Simulation summary

1. rhombohedral DyCsS₂ [R3̄m, rhombohedral]: r²SCAN+rVV10 rms atomic displacement of cesium per Cartesian direction at 0 K 0.045 Å, rms atomic displacement of dysprosium per Cartesian direction at 0 K 0.034 Å, rms atomic displacement of sulfur per Cartesian direction at 0 K 0.052 Å
2. monoclinic MnNiLa₂O₆: r²SCAN+U rms atomic displacement of lanthanum per Cartesian direction at 0 K 0.033 Å, rms atomic displacement of nickel per Cartesian direction at 0 K 0.037 Å, rms atomic displacement of manganese per Cartesian direction at 0 K 0.033 Å, rms atomic displacement of oxygen per Cartesian direction at 0 K 0.057 Å